tetragonal Mg₃In₄Ga (I4/mmm, no. 139) was studied in DFT (r2SCAN), where its indium 5s occupation number per atom equals 1.4, its occupied In 5s band center relative to the Fermi level equals -5.26 eV, its indium 5p occupation number per atom equals 2.4, its occupied In 5p band center relative to the Fermi level equals -3.27 eV, its gallium 4s occupation number per atom equals 1.5 and its occupied Ga 4s band center relative to the Fermi level equals -5.09 eV.
YPd2Zn3 (P6/mmm) was studied in DFT (r2SCAN), where its hyperbolic bandwidth equals 0.00 eV and its average interband dielectric loss factor ε″ over the 800–2500 nm band equals 27.
Zn2CoO4 (P4122) was studied in r²SCAN+U, where its mean local plus induced spin moment per Co atom equals 1 μB.
hexagonal BaGe₃ (P6₃/mmc, no. 194) was studied in DFT (r2SCAN), where its CIELAB lightness L* equals 78, its colour parameter a* equals -1, its b* equals -1 and its C* (CIELAB color) equals 1.
tetragonal LaRhAl₄Ge₂ (P4/mmm, no. 123) was studied in DFT (r2SCAN), where its bare Drude plasma energy equals 3.32 eV, its lowest principal unscreened plasma frequency equals 2.61 eV, its lowest-energy plasmon equals 15.63 eV, its fraction of incident sunlight absorbed by an opaque specimen equals 44 %, its luminous transmittance T_lum for a 10 nm thin film equals 21 % and its hyperbolic bandwidth equals 0.00 eV.
Within DFT (r2SCAN), monoclinic Rb₂ThO₃ (C2/m, no. 12) is found to have an energy above hull (E_hull) of 0.0 meV/atom, an E_coh per atom of 5.41 eV/atom, a ρ_calc of 6.16 g/cm^3 and a formation energy per atom including spin-orbit coupling of -2.748 eV/atom. Experimentally, Rb2ThO3 (rhombohedral) has a density of 6.2 g/cm³ (experimental density).
tetragonal Co₂MoAl (P4/mmm, no. 123) was studied in DFT (r2SCAN), where its maximum spin moment within an atomic sphere equals 1.21 μB.
Within DFT (r2SCAN), orthorhombic NiSbF (Pmn2₁, no. 31) is found to have a Fermi-level density of states g(EF) in the presence of SOC of 0.22 per eV per atom.